DFT results

With r²SCAN on r²SCAN+rVV10 geometries, we obtain for 2H-stacked WSe2 (P63/mmc) in which bromine substitutes for 1.56% of the selenium atoms (impurity density 5.0×10²⁰ cm⁻³) (layered bulk, neutral dopants in a periodic supercell, undoped r2SCAN+rVV10 lattice parameters, without SOC) (remark: the same calculation in HSE06 missed its lab check) a m*_opt ∥ c (undoped host, rigid bands, same n) of 0.527 m0 and a basal-plane (⊥ c) electron conductivity mass of the pristine host under equivalent rigid-band n-type doping of 0.583 m0.
With r²SCAN+rVV10, we obtain for initially bare Si(100), with buckled dimers (p(2×2)), after adsorbing 10.2 N per nm² (1.18 nm² cell) (remark: a rebuilt layer, which a real surface needn't reach; from a provisional projection) an ICOHP_avg before modification (unbroken backbonds to Si neighbors, lifted surface Si coordinated to 2 added N) of -5.84 eV and an average ICOHP of the intact back bonds to Si after modification, for a lifted surface Si atom bonded to 2 added N of -4.51 eV.